compound	symmetry	system	functional	remark	result	measured
Mn2GeTe4 olivine	-	-	r2SCAN meta-GGA	-	calculated band gap E_g 0.00 eV	-
ordered Cd0.5Zn0.5Sb0.5As0.5	P21/c	-	r2SCAN meta-GGA	-	shear modulus 29 GPa; Young's modulus of elasticity 74 GPa	-
S2 Sc3 Se2	C2/m	-	r2SCAN+rVV10	-	calculated band gap E_g 0.00 eV	-
Na2 O3 Sn2	I213	-	r2SCAN+rVV10	-	density 4.89 g cm⁻³; energy relative to competing phases 138 meV atom⁻¹; cohesive energy of the solid 4.09 eV/atom	-
Cu3 La2 Ni1 Si4	P-4m2	-	r2SCAN meta-GGA	-	median-to-maximum ratio of the plasma frequencies along the three principal axes 0.93; α_sol (flat surface) 47 %; visible light transmittance of a film 10 nm thick 32 %; negative of the ratio of the real to the imaginary part of the permittivity at 633 nm 0.00; optical reflectivity at a wavelength of 633 nm 48 %; difference in reflectivity between polarization directions at a wavelength of 633 nm 0 points	-
Nb1 Se4 Tl3	I-43m	-	r2SCAN+rVV10	-	incompressibility 26 GPa	-
Bi1 In2 S4	P4/nnc	-	r2SCAN meta-GGA	-	static k value 14.7	-
Mg1 O1	F-43m	-	r2SCAN meta-GGA	-	density 2.82 g cm⁻³; energy relative to competing phases 151 meV atom⁻¹; cohesive energy of the solid 5.10 eV/atom	Mg1 O1 (Fm-3m): cohesive energy = 998.5 kJ/mol (standard enthalpy of atomisation); Mg1 O1 (periclase, Fm-3m): density = 3.58 g/cm³ (298 K)
Ge1 S1 Se1	Cc	-	Meep, on r2SCAN with the gap of HSE06	-	wire-grid polarisation extinction ratio for 193 nm light 32.2 dB; optical transmission through the wire-grid polarizer (WGP) at 193 nm 26 %	-
KLuMg6Se2S6	P-3m1	-	r2SCAN meta-GGA	-	volume 23.9 Å³/atom	-
Bi2 Mn1 O4	Imm2	-	r2SCAN+U	-	density 8.48 g cm⁻³; energy relative to competing phases 183 meV atom⁻¹	-
HgZnSi2As4	I-42m	-	HSE06 hybrid DFT	-	calculated smallest direct gap 0.36 eV	-
Ge3 Ir3 Nb1 Ta1 V1	Imm2	-	r2SCAN meta-GGA	-	calculated smallest direct gap 1.00 eV	-
Al2 Ga1 N3	Cmc21	temperature: 300, grain: 20, mass of: Ga, mass: 27.0	Boltzmann equation in the hybrid HSE06, with Ga's mass set to 27	-	HSE06 mean phonon thermal conductivity κ_ph from the Boltzmann transport equation for 20 nm grains at 300 K with the mass of one atomic species altered 28.63 W m⁻¹ K⁻¹	-
Ge2 Po3	R-3m	-	r2SCAN, intrinsic part, bands filled at 300 K	-	σ_SH (r2SCAN) 553 ħ/e S/cm; r2SCAN spin Hall conductivity with spin polarization parallel to the spin current 420 ħ/e S/cm	-
orthorhombic CuTa2O6	Pmmm	-	r2SCAN+U	the magnetic order is undecided	site magnetic moment (max.) 0.71 μ_B; saturation magnetisation μ_0M_s 0.00 T; E(lowest non-FM order) − E(FM) -2 meV per magnetic atom	-
K5 O2 Sr2	P4/mmm	(001) surface, alternative termination	r2SCAN meta-GGA	-	γ_surf 0.13 J m⁻²	-
KGaAl2SnP4	P63mc	-	r2SCAN+rVV10	-	Young's modulus of elasticity 97 GPa	-
ε-FeSi	P213	-	r2SCAN meta-GGA	-	density 6.35 g cm⁻³; cohesive energy of the solid 4.94 eV/atom; D(E_F) 0.328 per eV per atom	density = 6.1 g/cm³ (300 K)
face-centered cubic Zr	-	-	r2SCAN meta-GGA	-	formation energy 0.07 eV/atom	-
Al8 Ba3 Sn1 Te16	C2	-	r2SCAN meta-GGA	-	formation energy -0.92 eV/atom	-
IrO2	P42/mnm	-	HSE06 hybrid DFT	-	magnetic moment per atom 0.32 Bohr magnetons per atom	-
Ag2 Mg1 Te2	P42/nmc	-	HSE06 with spin-orbit coupling where it matters, over all directions	-	conduction-band effective mass 0.13 m₀	-
C2 Ho1 Ta1	R-3m	-	r2SCAN meta-GGA	4f moments left out	magnetic moment per atom 0.00 Bohr magnetons per atom	-